DFT results

Q: What does r²SCAN give for InGaO3 II?
A: The mh* along the heaviest direction is 4.11 m_e, the VB1–VB2 splitting at the VBM is 0.29 eV, the smallest vertical gap to the next band up among states near the conduction band edge is 1.92 eV and the closest approach in energy of the top valence band to the next lower band around the VBM is 0.01 eV.

Task: estimate the r2SCAN+rVV10 result for Pb3Cu2Si2S8 (space group C2).
Answer: mh* along the heaviest direction 20.57 m_e, VB1–VB2 splitting at the VBM 0.22 eV, smallest vertical gap to the next band up among states near the conduction band edge 0.33 eV, closest approach in energy of the top valence band to the next lower band around the VBM 0.10 eV, abs(Ec↑ − Ec↓) 0.00 eV and energy separation between the VBM and the opposite-spin valence band edge 0.00 eV